| Formula | Space group | Case | Theory | Remark | Result |
|---|---|---|---|---|---|
| monoclinic zirconium dioxide | No. 14 | point defect F_{O}, Wyckoff 4e, neighbour shell 3 × Zr + 1 × O, d_avg = 2.21 Å | r2SCAN with HSE06 band edges | a further charge may be stable; this method missed its lab check | upper limit of the stable charge-state range 1 e; lowest stable charge state 0.00 e |
| hexagonal gallium nitride | - | point defect Cd_{Ga} | DD-RSH-CAM | this method missed its lab check | upper limit of the stable charge-state range 1 e; lowest stable charge state -1 e |
| 2H-WSe2 | P63/mmc | Co on W's site | DD-RSH-CAM | this method missed its lab check | upper limit of the stable charge-state range 0.00 e; lowest stable charge state -2 e |
| ordered InAs0.25P0.75 | No. 215 | point defect Mg_{i}, ordered alloy | DFT-HSE06 | a further charge may be stable; a lower state may be missing; this method missed its lab check | upper limit of the stable charge-state range 2 e; lowest stable charge state 0.00 e |
| YAG garnet | - | point defect C_{Al}, Wyckoff position 24d, coordinated by 4 O at an average distance of 1.77 Å | r2SCAN with HSE06 band edges | a further charge may be stable; this method missed its lab check | upper limit of the stable charge-state range 1 e; lowest stable charge state -1 e |
| cubic indium phosphide | No. 216 | point defect Bi_{In} | r2SCAN+rVV10 with HSE06 band edges | a further charge may be stable; a charge may not be stable | upper limit of the stable charge-state range 2 e |
| alpha-quartz silica | - | point defect As_{Si} | r2SCAN with HSE06 band edges | this method missed its lab check | upper limit of the stable charge-state range 1 e; lowest stable charge state -1 e |
| Al7BN8 | Cm | C on Al's site, an ordered alloy, on the 4b site with 4 N neighbours at a mean 1.90 Å | DFT-HSE06 | this method missed its lab check | upper limit of the stable charge-state range 1 e; lowest stable charge state -1 e |
| fluorite calcium fluoride | - | point defect Ni_{i} | DFT-HSE06 | a lower state may be missing; a further charge may be stable; the carriers may be the host's own; a charge may not be stable; this method missed its lab check | upper limit of the stable charge-state range 3 e |
| GaAl7N8 | Cm | O on N's site, an ordered alloy, on the 4b site with 3 Al + 1 Ga neighbours at a mean 1.90 Å | DD-RSH-CAM | a lower state may be missing; this method missed its lab check | upper limit of the stable charge-state range 1 e; lowest stable charge state -1 e |
| 2H-molybdenum disulphide | - | point defect H_{i} | DD-RSH-CAM | not checked against measurements | upper limit of the stable charge-state range 1 e; lowest stable charge state -1 e |
| zinc-blende silicon carbide | - | point defect Ta_{C} | DD-RSH-CAM | a further charge may be stable | upper limit of the stable charge-state range 3 e; lowest stable charge state 0.00 e |